{"compound": "In6P4SbAs", "space_group": "C2", "method": "PBE+D3(BJ)", "formation enthalpy [eV atom⁻¹]": -0.2}
{"compound": "InGa₂AlP₄", "space_group": "C2", "method": "r2SCAN+D3(BJ)", "remark": "doubtful: it includes the strain energy of another functional's geometry", "formation enthalpy [eV atom⁻¹]": -0.5}
{"compound": "HfTiN₂", "space_group": "P6̄m2", "method": "PET-MAD-S 1.6 (machine-learned potential)", "formation enthalpy [eV atom⁻¹]": -1.9}
{"compound": "ZrMo₂N₃", "space_group": "Cmc2₁", "method": "BLYP", "remark": "doubtful: it includes the strain energy of another functional's geometry", "formation enthalpy [eV atom⁻¹]": -0.9}
{"compound": "Hf2ZrSnO8", "space_group": "Cm", "method": "DFT-PBE", "formation enthalpy [eV atom⁻¹]": -3.0}
{"compound": "SnSi₃C₄", "space_group": "P4̄3m", "method": "DFT-PBEsol", "formation enthalpy [eV atom⁻¹]": 0.1}
{"compound": "Zr4GaAl3", "space_group": "Pmmm", "method": "DFT-PBE", "formation enthalpy [eV atom⁻¹]": -0.5}
{"compound": "TaRuN", "space_group": "P4/nmm", "method": "DFT-PBE", "formation enthalpy [eV atom⁻¹]": -0.6}